Mg2RuCu (P4/mmm)
functional: r²SCAN+SOC
density of states within about 0.4 eV of the Fermi level: 0.454 states/eV per atom

RhV2 (C2/m)
functional: r²SCAN+SOC
density of states within about 0.4 eV of the Fermi level: 0.972 states/eV per atom

Mn2WCrTi2 (P4mm), 1 + 1 superlattice
functional: DFT (PBEsol)
density of states within about 0.4 eV of the Fermi level: 0.593 states/eV per atom

InCo2S2 (I4/mmm)
functional: MS-PBEl
density of states within about 0.4 eV of the Fermi level: 0.651 states/eV per atom
spin polarisation near the Fermi level: 20.56 %
largest spin moment on one atom: 0.795 μB

NbTaN2 (Pmma), 1 + 1 superlattice
functional: DFT (PBEsol)
density of states within about 0.4 eV of the Fermi level: 0.196 states/eV per atom
shear modulus (Hill average): 220.3 GPa
Young's modulus (Hill average): 547.1 GPa
Poisson's ratio (Hill average): 0.242
longitudinal speed of sound in a polycrystal: 7.339 km/s
transverse speed of sound in a polycrystal: 4.283 km/s

LiPd2 (Fd-3m)
functional: MS0
density of states within about 0.4 eV of the Fermi level: 0.414 states/eV per atom

CrTiLi2Se4 (P2/m)
functional: LAK
density of states within about 0.4 eV of the Fermi level: 0.335 states/eV per atom
spin polarisation near the Fermi level: 97.23 %
largest spin moment on one atom: 3.283 μB

RhIr4 (I4/m)
functional: MS-B86bl
density of states within about 0.4 eV of the Fermi level: 1.003 states/eV per atom

Pd6TiHf (P4/mmm), 1 + 1 superlattice
functional: DFT (PBEsol)
density of states within about 0.4 eV of the Fermi level: 0.704 states/eV per atom
shear modulus (Hill average): 98.72 GPa
Young's modulus (Hill average): 255.3 GPa
Poisson's ratio (Hill average): 0.293
longitudinal speed of sound in a polycrystal: 5.306 km/s
transverse speed of sound in a polycrystal: 2.869 km/s

Zn2Ni2SrBaGe4 (C222)
functional: hybrid DFT (HSE06)
density of states within about 0.4 eV of the Fermi level: 0.352 states/eV per atom

SnNiN2 (I-42d)
functional: BEEF-vdW
density of states within about 0.4 eV of the Fermi level: 0.705 states/eV per atom

ZnY3Mg2 (P-3m1)
functional: DFT (PBEsol)
density of states within about 0.4 eV of the Fermi level: 0.992 states/eV per atom